a-Al2O3 with an OH site density of 7.2 sites/nm², reaction O-H* + Ru(EtCp)2 → O-Ru(EtCp)* + EtCpH (Ru(EtCp)2 = bis(ethylcyclopentadienyl)ruthenium) at a full inhibitor layer of bis(dimethylamino)dimethylsilane (bound by SiMe2(NMe2)2 + H* → SiC4H12N* + C2H7N; 1.8 per nm²), surface cell area 1.11 nm², p = 10 Pa | transition-state theory on r²SCAN+rVV10 (remark: not checked against measurements; one patch of a glass that a learned potential made; the slab has a lower form; with estimated vibrations) | Arrhenius activation energy of the reaction from the adsorbed state (250 °C): 3.39 eV | log10 of the prefactor of the reaction from the adsorbed state in s⁻¹ (250 °C): 11.9 | log10 of the rate constant of the reaction from the adsorbed state in s⁻¹ (250 °C): -20.8 | log10 of the reverse rate constant in s⁻¹ (250 °C): 10.2 | log10 of the reaction probability per collision (250 °C): -33.3
Cl-doped Σ9 (221)[1-10] symmetric tilt grain boundary of fcc Ir, substitutional at an Ir site 1.6 Å from the GB plane, one solute per 0.89 nm² | r2SCAN (remark: this method missed its lab check) | segregation energy from a substitutional site in bulk Ir (negative if bound): -1.36 eV
substitutional N at the O site in a-InGaZnO with In:Ga:Zn = 3:2:1, relative to half a molecule each of N2 and O2, electron chemical potential at the CBM, O site with original nearest neighbours Ga at 1.85, 1.88 Å and In at 2.20 Å | HISS (remark: a learned potential made the glass; not checked against measurements, and a related check on crystals missed; a single hole may be bound too weakly; one site in one model) | formation energy (charge 0): 4.61 eV
a free-standing (-101) film of 8 cation layers cut from monoclinic (P21/c) HfO2, in-plane lattice relaxed, with areas as cut, bare | r²SCAN+rVV10 (remark: not checked against measurements) | mean cation Bader charge in cation layer 1 (counted from the surface, mean of both faces): 2.58 e | mean cation Bader charge in cation layer 2 (counted from the surface, mean of both faces): 2.64 e | mean cation Bader charge in cation layer 3 (counted from the surface, mean of both faces): 2.65 e | mean cation Bader charge in cation layer 4 (counted from the surface, mean of both faces): 2.65 e
Ru(CH3C(O)CHC(CH2)O)(acac)* → Ru(acac)* + CH3C(O)CHC(CH2)O* on the Ru(10-11) surface, acac: acetylacetonate | harmonic transition-state theory on r²SCAN+rVV10//rev-vdW-DF2 (remark: the same calculation in rev-vdW-DF2 missed its lab check on barriers) | log10 of the forward rate constant in s⁻¹ (200 °C): -1.1 | log10 of the forward rate constant in s⁻¹ (300 °C): 1.8 | log10 of the forward rate constant in s⁻¹ (400 °C): 3.8
orthorhombic NiAl3 in Pnma, #62, off-stoichiometric, +0.2 at.% Ni | PBEsol + transition-state theory with r²SCAN vibrations (remark: the same calculation in r2SCAN missed its lab check on diffusion in compounds; leaves out a mechanism that could be faster; a lower path may exist) | Arrhenius activation energy at 300 °C of the net-transport (not tracer) diffusivity of Al (along b): 1.86 eV | log10 of the net-transport (not tracer) diffusivity of Al in cm²/s at 100 °C (along b): -27.2 | log10 of the net-transport (not tracer) diffusivity of Al in cm²/s at 300 °C (along b): -18.4 | log10 of the net-transport (not tracer) diffusivity of Al in cm²/s at 400 °C (along b): -16.0
amorphous MoO3 with 4.1 OH per nm² (a model of molybdenum's native oxide), reaction OH* + Hacac → acac* + H2O (Hacac = acetylacetone (enol)), 1.46 nm² cell, gas at 10 Pa | transition-state theory on rev-vdW-DF2//r²SCAN+rVV10 (remark: this method missed its lab check on sticking probabilities; a structure isn't fully relaxed; an upper limit; one patch of a glass that a learned potential made) | log10 of the net rate per site in s⁻¹, ignoring competing reactions (150 °C): 3.0 | log10 of the net rate per site in s⁻¹, ignoring competing reactions (250 °C): 2.3 | log10 of the net rate per site in s⁻¹, ignoring competing reactions (350 °C): 1.8 | log10 of the net rate per site in s⁻¹, ignoring competing reactions (450 °C): 1.4
low-density a-InGaZnO4 (ρ = 4.75 g/cm³), Ga atom (bonded to 4 O; 3.83 Å from the defect) at interstitial H (charge -1; as H on metal; nearest metals In at 1.7 Å, Zn at 2.8 Å, Ga at 3.6 Å and Ga at 3.8 Å) | r2SCAN (remark: such values missed their lab check; a learned potential made the glass; usually not the lowest form at this charge) | quadrupole coupling C_Q of ⁷¹Ga: -9.8 MHz | field-gradient asymmetry η: 0.64
diamond cubic Si in Fd-3m, interstitial Ru, with the pure elements as reservoirs | HSE06 (remark: a lower state may be missing; a hybrid suits this metal reservoir poorly; not checked against measurements) | formation energy with Fermi level in mid gap: 1.33 eV | most stable charge with Fermi level in mid gap: 0.00 e | formation energy with Fermi level at valence band top (charge +1): 1.20 eV | formation energy with Fermi level at valence band top (charge 0): 1.33 eV | formation energy with Fermi level at valence band top (charge -1): 2.41 eV
wurtzite AlN, substitutional Si impurity at the N site (Si(N)), N_defect = 1e20 cm^-3, charge state -1, free-carrier scattering omitted | PBEsol (partly with r²SCAN force constants) + T-matrix and Boltzmann transport (remark: the same calculation in r2SCAN missed its lab check on dopants that give free carriers; the defect's scattering is probably a little low; the change in the bonds probably reaches beyond the atoms calculated) | mean phonon-defect scattering rate from the force-constant change alone (2 THz): 1.4 ns⁻¹ | mean phonon-defect scattering rate from the force-constant change alone (3 THz): 10 ns⁻¹ | mean phonon-defect scattering rate from the force-constant change alone (4 THz): 61 ns⁻¹ | mean phonon-defect scattering rate from the force-constant change alone (6 THz): 170 ns⁻¹ | mean phonon-defect scattering rate from the force-constant change alone (8 THz): 150 ns⁻¹ | mean phonon-defect scattering rate from the force-constant change alone (12 THz): 110 ns⁻¹
α-AlF3(01-12) with one added AlF3 unit, ligand transfer F* + HCOOH → HCOO* + HF, which hands HCOO to the added Al atom (originally bonded to 5 F), 1.92 nm² cell | rev-vdW-DF2//r²SCAN+rVV10 (remark: not checked against measurements; the product has a lower form) | reaction energy (from the separated reactants to the separated products): 0.55 eV | desorption energy of the gaseous product: 1.40 eV
cubic AlPt in P2_13, #198, random distribution of aluminum vacancies, defect-to-lattice-site ratio 6.2:100, corresponding to 12% of the aluminum positions | PBEsol | density of states at the Fermi level: 0.37 states/(eV atom)